Relaxed structures from a DFT study of Al(C2H5)Cl adsorbed on Al-terminated NiAl(100)

They can include metastable forms and reference structures, such as a clean host or a free molecule. Learned potentials proposed many of the starting structures, and made any amorphous part.

A slab (Al49C2ClH5Ni36), relaxed in rev-vdW-DF2 with the first 48 atoms held:
93
Lattice="10.3862 0 0 -3.9947 9.5872 0 0 0 27.5" pbc="T T F"
Al 1.997 0.4 6
Al 5.992 1.198 6
Al -0.399 1.997 6
Al 3.595 2.796 6
Al 7.59 3.595 6
Al 1.198 4.394 6
Al 5.193 5.193 6
Al -1.198 5.992 6
Al 2.796 6.791 6
Al 6.791 7.59 6
Al 0.399 8.389 6
Al 4.394 9.188 6
Ni 0 0 7.44
Ni 3.995 0.799 7.44
Ni 7.989 1.598 7.44
Ni 1.598 2.397 7.44
Ni 5.593 3.196 7.44
Ni -0.799 3.995 7.44
Ni 3.196 4.794 7.44
Ni 7.19 5.593 7.44
Ni 0.799 6.392 7.44
Ni 4.794 7.19 7.44
Ni -1.598 7.989 7.44
Ni 2.397 8.788 7.44
Al 1.997 0.4 8.881
Al 5.992 1.198 8.881
Al -0.399 1.997 8.881
Al 3.595 2.796 8.881
Al 7.59 3.595 8.881
Al 1.198 4.394 8.881
Al 5.193 5.193 8.881
Al -1.198 5.992 8.881
Al 2.796 6.791 8.881
Al 6.791 7.59 8.881
Al 0.399 8.389 8.881
Al 4.394 9.188 8.881
Ni 0 0 10.321
Ni 3.995 0.799 10.321
Ni 7.989 1.598 10.321
Ni 1.598 2.397 10.321
Ni 5.593 3.196 10.321
Ni -0.799 3.995 10.321
Ni 3.196 4.794 10.321
Ni 7.19 5.593 10.321
Ni 0.799 6.392 10.321
Ni 4.794 7.19 10.321
Ni -1.598 7.989 10.321
Ni 2.397 8.788 10.321
Al 2.001 0.399 11.755
Al 5.984 1.212 11.781
Al -0.408 2.003 11.751
Al 3.605 2.79 11.763
Al 7.599 3.599 11.793
Al 1.202 4.394 11.771
Al 5.223 5.195 11.765
Al -1.214 5.982 11.787
Al 2.797 6.811 11.775
Al 6.787 7.569 11.769
Al 0.389 8.395 11.768
Al 4.385 9.174 11.758
Ni 8.015 1.563 13.212
Ni 1.579 2.396 13.177
Ni 3.231 4.825 13.158
Ni 0.812 6.37 13.184
Ni -1.626 8.007 13.224
Ni 2.37 8.815 13.246
Ni 6.379 9.579 13.174
Ni 3.976 0.796 13.281
Ni 5.573 3.229 13.307
Ni -0.74 3.986 13.296
Ni 4.782 7.167 13.276
Ni 7.192 5.577 13.355
Al 1.959 0.414 14.609
Al 5.996 1.218 14.623
Al -0.38 1.961 14.605
Al 3.521 2.814 14.588
Al 7.631 3.544 14.614
Al -1.153 6.007 14.633
Al 6.785 7.626 14.606
Al 0.373 8.362 14.608
Al 4.399 9.178 14.601
Al 1.265 4.381 14.723
Al 5.169 5.206 14.661
Al 2.749 6.854 14.69
Al 2.544 5.404 16.83
Cl 4.943 5.002 16.957
C 2.076 5.593 18.741
H 0.978 5.698 18.797
H 2.518 7.735 18.931
H 2.318 4.649 19.261
H 3.864 6.684 19.4
C 2.768 6.782 19.424
H 2.473 6.875 20.482

A slab (Al49C2ClH5Ni36), relaxed in rev-vdW-DF2 with the first 48 atoms held:
93
Lattice="10.3862 0 0 -3.9947 9.5872 0 0 0 27.5" pbc="T T F"
Al 1.997 0.4 6
Al 5.992 1.198 6
Al -0.399 1.997 6
Al 3.595 2.796 6
Al 7.59 3.595 6
Al 1.198 4.394 6
Al 5.193 5.193 6
Al -1.198 5.992 6
Al 2.796 6.791 6
Al 6.791 7.59 6
Al 0.399 8.389 6
Al 4.394 9.188 6
Ni 0 0 7.44
Ni 3.995 0.799 7.44
Ni 7.989 1.598 7.44
Ni 1.598 2.397 7.44
Ni 5.593 3.196 7.44
Ni -0.799 3.995 7.44
Ni 3.196 4.794 7.44
Ni 7.19 5.593 7.44
Ni 0.799 6.392 7.44
Ni 4.794 7.19 7.44
Ni -1.598 7.989 7.44
Ni 2.397 8.788 7.44
Al 1.997 0.4 8.881
Al 5.992 1.198 8.881
Al -0.399 1.997 8.881
Al 3.595 2.796 8.881
Al 7.59 3.595 8.881
Al 1.198 4.394 8.881
Al 5.193 5.193 8.881
Al -1.198 5.992 8.881
Al 2.796 6.791 8.881
Al 6.791 7.59 8.881
Al 0.399 8.389 8.881
Al 4.394 9.188 8.881
Ni 0 0 10.321
Ni 3.995 0.799 10.321
Ni 7.989 1.598 10.321
Ni 1.598 2.397 10.321
Ni 5.593 3.196 10.321
Ni -0.799 3.995 10.321
Ni 3.196 4.794 10.321
Ni 7.19 5.593 10.321
Ni 0.799 6.392 10.321
Ni 4.794 7.19 10.321
Ni -1.598 7.989 10.321
Ni 2.397 8.788 10.321
Al 1.991 0.41 11.794
Al 5.994 1.176 11.769
Al -0.384 2.003 11.765
Al 3.607 2.765 11.774
Al 7.6 3.599 11.75
Al 1.211 4.395 11.768
Al 5.199 5.192 11.766
Al -1.223 6.009 11.768
Al 2.804 6.786 11.765
Al 6.779 7.606 11.784
Al 0.388 8.407 11.755
Al 4.383 9.174 11.779
Ni 0.764 6.418 13.147
Ni 8.009 1.603 13.205
Ni 5.647 3.172 13.193
Ni -0.77 4.038 13.166
Ni 3.21 4.746 13.196
Ni 7.177 5.598 13.244
Ni 10.332 0.049 13.27
Ni 4.011 0.759 13.316
Ni 1.615 2.455 13.3
Ni 4.777 7.159 13.29
Ni -1.593 7.99 13.282
Ni 2.357 8.733 13.294
Al 1.959 0.419 14.608
Al 6.036 1.206 14.596
Al -0.412 2.078 14.616
Al 3.652 2.787 14.625
Al 7.626 3.593 14.597
Al 5.201 5.14 14.615
Al 2.768 6.693 14.603
Al 6.78 7.614 14.61
Al 4.351 9.181 14.618
Al 1.208 4.459 14.713
Al -1.253 5.953 14.696
Al 0.377 8.351 14.654
Al 0.24 5.789 16.817
Cl 0.587 8.175 16.963
H 0.665 3.086 18.324
H -1.07 3.431 18.397
C 0.198 5.198 18.702
C -0.096 3.696 18.838
H 1.165 5.449 19.171
H -0.564 5.794 19.235
H -0.116 3.373 19.891

A slab (Al49C2ClH5Ni36), relaxed in rev-vdW-DF2 with the first 48 atoms held:
93
Lattice="10.3862 0 0 -3.9947 9.5872 0 0 0 27.5" pbc="T T F"
Al 1.997 0.4 6
Al 5.992 1.198 6
Al -0.399 1.997 6
Al 3.595 2.796 6
Al 7.59 3.595 6
Al 1.198 4.394 6
Al 5.193 5.193 6
Al -1.198 5.992 6
Al 2.796 6.791 6
Al 6.791 7.59 6
Al 0.399 8.389 6
Al 4.394 9.188 6
Ni 0 0 7.44
Ni 3.995 0.799 7.44
Ni 7.989 1.598 7.44
Ni 1.598 2.397 7.44
Ni 5.593 3.196 7.44
Ni -0.799 3.995 7.44
Ni 3.196 4.794 7.44
Ni 7.19 5.593 7.44
Ni 0.799 6.392 7.44
Ni 4.794 7.19 7.44
Ni -1.598 7.989 7.44
Ni 2.397 8.788 7.44
Al 1.997 0.4 8.881
Al 5.992 1.198 8.881
Al -0.399 1.997 8.881
Al 3.595 2.796 8.881
Al 7.59 3.595 8.881
Al 1.198 4.394 8.881
Al 5.193 5.193 8.881
Al -1.198 5.992 8.881
Al 2.796 6.791 8.881
Al 6.791 7.59 8.881
Al 0.399 8.389 8.881
Al 4.394 9.188 8.881
Ni 0 0 10.321
Ni 3.995 0.799 10.321
Ni 7.989 1.598 10.321
Ni 1.598 2.397 10.321
Ni 5.593 3.196 10.321
Ni -0.799 3.995 10.321
Ni 3.196 4.794 10.321
Ni 7.19 5.593 10.321
Ni 0.799 6.392 10.321
Ni 4.794 7.19 10.321
Ni -1.598 7.989 10.321
Ni 2.397 8.788 10.321
Al 2.004 0.398 11.766
Al 5.967 1.216 11.768
Al -0.392 1.992 11.764
Al 3.583 2.813 11.784
Al 7.578 3.613 11.755
Al 1.187 4.381 11.778
Al 5.186 5.203 11.794
Al -1.197 5.97 11.768
Al 2.811 6.798 11.766
Al 6.803 7.558 11.773
Al 0.41 8.393 11.751
Al 4.406 9.189 11.769
Ni 3.982 0.804 13.247
Ni 7.952 1.624 13.15
Ni 0.818 6.397 13.203
Ni -1.544 7.965 13.194
Ni 2.426 8.834 13.169
Ni 6.407 9.539 13.195
Ni 1.581 2.366 13.29
Ni 5.598 3.194 13.285
Ni -0.838 3.939 13.291
Ni 3.141 4.845 13.271
Ni 7.207 5.553 13.314
Ni 4.809 7.248 13.297
Al 2.005 0.347 14.616
Al -0.428 1.899 14.601
Al 3.583 2.822 14.61
Al 1.155 4.389 14.617
Al 5.155 5.213 14.606
Al -1.154 5.998 14.594
Al 2.783 6.873 14.62
Al 6.847 7.58 14.625
Al 0.436 8.385 14.597
Al 5.935 1.16 14.702
Al 7.569 3.559 14.653
Al 4.405 9.251 14.716
Al 7.415 0.983 16.827
Cl 7.791 3.385 16.951
C 7.525 0.488 18.737
H 9.667 0.013 18.8
H 3.185 9.03 18.826
C 8.933 0.639 19.332
H 6.798 1.102 19.298
H 9.29 1.679 19.272
H 8.963 0.347 20.394

A slab (Al49C2ClH5Ni36), relaxed in rev-vdW-DF2 with the first 48 atoms held:
93
Lattice="10.3862 0 0 -3.9947 9.5872 0 0 0 27.5" pbc="T T F"
Al 1.997 0.4 6
Al 5.992 1.198 6
Al -0.399 1.997 6
Al 3.595 2.796 6
Al 7.59 3.595 6
Al 1.198 4.394 6
Al 5.193 5.193 6
Al -1.198 5.992 6
Al 2.796 6.791 6
Al 6.791 7.59 6
Al 0.399 8.389 6
Al 4.394 9.188 6
Ni 0 0 7.44
Ni 3.995 0.799 7.44
Ni 7.989 1.598 7.44
Ni 1.598 2.397 7.44
Ni 5.593 3.196 7.44
Ni -0.799 3.995 7.44
Ni 3.196 4.794 7.44
Ni 7.19 5.593 7.44
Ni 0.799 6.392 7.44
Ni 4.794 7.19 7.44
Ni -1.598 7.989 7.44
Ni 2.397 8.788 7.44
Al 1.997 0.4 8.881
Al 5.992 1.198 8.881
Al -0.399 1.997 8.881
Al 3.595 2.796 8.881
Al 7.59 3.595 8.881
Al 1.198 4.394 8.881
Al 5.193 5.193 8.881
Al -1.198 5.992 8.881
Al 2.796 6.791 8.881
Al 6.791 7.59 8.881
Al 0.399 8.389 8.881
Al 4.394 9.188 8.881
Ni 0 0 10.321
Ni 3.995 0.799 10.321
Ni 7.989 1.598 10.321
Ni 1.598 2.397 10.321
Ni 5.593 3.196 10.321
Ni -0.799 3.995 10.321
Ni 3.196 4.794 10.321
Ni 7.19 5.593 10.321
Ni 0.799 6.392 10.321
Ni 4.794 7.19 10.321
Ni -1.598 7.989 10.321
Ni 2.397 8.788 10.321
Al 2.005 0.389 11.794
Al 6.003 1.212 11.779
Al -0.388 1.979 11.755
Al 3.607 2.781 11.784
Al 7.582 3.6 11.765
Al 1.223 4.377 11.769
Al 5.185 5.194 11.766
Al -1.211 5.99 11.768
Al 2.785 6.787 11.751
Al 6.779 7.621 11.773
Al 0.384 8.382 11.766
Al 4.392 9.21 11.768
Ni -0.763 3.967 13.146
Ni 3.206 4.789 13.249
Ni 7.175 5.639 13.194
Ni 0.769 6.347 13.169
Ni 4.739 7.215 13.191
Ni 2.377 8.784 13.204
Ni -0.015 0.038 13.314
Ni 4.05 0.751 13.271
Ni 8.029 1.653 13.294
Ni 1.594 2.397 13.283
Ni 5.61 3.228 13.292
Ni -1.615 7.931 13.3
Al 2.036 0.38 14.607
Al 6.036 1.206 14.618
Al 3.606 2.772 14.611
Al 7.62 3.694 14.607
Al 5.186 5.247 14.616
Al 2.76 6.795 14.597
Al 6.733 7.598 14.626
Al 0.412 8.309 14.616
Al 4.351 9.18 14.595
Al -0.377 2.032 14.653
Al 1.25 4.433 14.702
Al -1.21 5.927 14.71
Al -0.262 4.582 16.816
Cl -0.585 2.194 16.96
H -0.857 7.246 18.349
H 0.895 7.003 18.431
C -0.269 5.161 18.706
C -0.066 6.675 18.861
H 0.521 4.603 19.239
H -1.224 4.848 19.163
H -0.071 6.986 19.918

A slab (Al49C2ClH5Ni36), relaxed in rev-vdW-DF2 with the first 48 atoms held:
93
Lattice="10.3862 0 0 -3.9947 9.5872 0 0 0 27.5" pbc="T T F"
Al 1.997 0.4 6
Al 5.992 1.198 6
Al -0.399 1.997 6
Al 3.595 2.796 6
Al 7.59 3.595 6
Al 1.198 4.394 6
Al 5.193 5.193 6
Al -1.198 5.992 6
Al 2.796 6.791 6
Al 6.791 7.59 6
Al 0.399 8.389 6
Al 4.394 9.188 6
Ni 0 0 7.44
Ni 3.995 0.799 7.44
Ni 7.989 1.598 7.44
Ni 1.598 2.397 7.44
Ni 5.593 3.196 7.44
Ni -0.799 3.995 7.44
Ni 3.196 4.794 7.44
Ni 7.19 5.593 7.44
Ni 0.799 6.392 7.44
Ni 4.794 7.19 7.44
Ni -1.598 7.989 7.44
Ni 2.397 8.788 7.44
Al 1.997 0.4 8.881
Al 5.992 1.198 8.881
Al -0.399 1.997 8.881
Al 3.595 2.796 8.881
Al 7.59 3.595 8.881
Al 1.198 4.394 8.881
Al 5.193 5.193 8.881
Al -1.198 5.992 8.881
Al 2.796 6.791 8.881
Al 6.791 7.59 8.881
Al 0.399 8.389 8.881
Al 4.394 9.188 8.881
Ni 0 0 10.321
Ni 3.995 0.799 10.321
Ni 7.989 1.598 10.321
Ni 1.598 2.397 10.321
Ni 5.593 3.196 10.321
Ni -0.799 3.995 10.321
Ni 3.196 4.794 10.321
Ni 7.19 5.593 10.321
Ni 0.799 6.392 10.321
Ni 4.794 7.19 10.321
Ni -1.598 7.989 10.321
Ni 2.397 8.788 10.321
Al 3.605 2.791 11.749
Al 1.993 0.399 11.771
Al 5.985 1.196 11.792
Al -0.409 2.003 11.764
Al 7.598 3.584 11.784
Al 1.193 4.397 11.754
Al 5.204 5.207 11.76
Al -1.189 5.984 11.771
Al 2.801 6.812 11.769
Al 6.79 7.568 11.777
Al 0.412 8.398 11.787
Al 4.364 9.185 11.764
Ni 1.617 2.402 13.166
Ni 5.564 3.231 13.213
Ni 3.208 4.803 13.172
Ni 0.828 6.374 13.224
Ni -1.615 8.009 13.19
Ni 6.352 9.55 13.155
Ni 3.94 0.811 13.29
Ni 8.015 1.565 13.305
Ni -0.778 3.991 13.287
Ni 7.217 5.569 13.261
Ni 4.809 7.214 13.281
Ni 2.391 8.804 13.349
Al 5.953 1.25 14.611
Al -0.316 1.973 14.597
Al 3.572 2.831 14.606
Al 7.586 3.572 14.625
Al 1.239 4.379 14.609
Al 5.184 5.201 14.603
Al -1.166 6.016 14.608
Al 2.802 6.756 14.604
Al 0.355 8.376 14.631
Al 1.933 0.418 14.704
Al 6.841 7.531 14.708
Al 4.411 9.175 14.657
Al -3.379 9.023 16.823
Cl 4.609 9.387 16.954
C -2.87 9.163 18.727
H 1.58 1.723 18.751
H -1.821 8.83 18.813
H -0.079 1.34 19.242
C 0.965 0.993 19.3
H -3.473 8.441 19.304
H 1.265 1.043 20.36
